Simulation summary

When CdO (Fm-3m) is measured, the mean surface energy is 0.5 J/m² (rough surface enthalpy from heat of dissolution of powder, heat of solution calorimetry). According to DFT-PBEsol, a (100)-oriented surface of CdO (cadmium(II) oxide) (space group P42/mnm) (6.1 Å slab) has a specific surface energy of 0.5 J m-2.

Experiment gives Si (Fd-3m) a surface energy of 1.24 J/m². According to SCC-DFTB (tight binding), the (001) surface of β-tin Si (space group I41/amd) (6.6 Å film) has a specific surface energy of 0.9 J m-2.

At the DFT-PBE level, a (11-20)-oriented surface of NbP (niobium phosphide) (space group P-6m2) (11.6 Å slab) shows a specific surface energy of 2.3 J m-2.

According to BLYP, a (111)-oriented surface of L12 Ni3Fe (8.2 Å slab) (remark: doubtful: it includes the strain energy of another functional's geometry) has a specific surface energy of 1.7 J m-2.

According to SevenNet-l3i5 (machine-learned potential), a (001)-oriented surface of cotunnite-type strontium hydride (18.0 Å slab) has a specific surface energy of 0.4 J m-2.

At the DFT-PBE level, a (11-20)-oriented surface of MnNiSeTe (space group P3m1) (3.9 Å slab) (remark: doubtful) shows a specific surface energy of 0.1 J m-2.

At the PET-OMat-S (machine-learned potential) level, a (100)-oriented surface of ordered PdGe0.5Si0.5 (space group Pmn21) (3.5 Å slab) shows a specific surface energy of 1.0 J m-2.

According to DFT (LDA), a (0001)-oriented surface of rhombohedral antimony (7.4 Å slab) has a specific surface energy of 0.3 J m-2.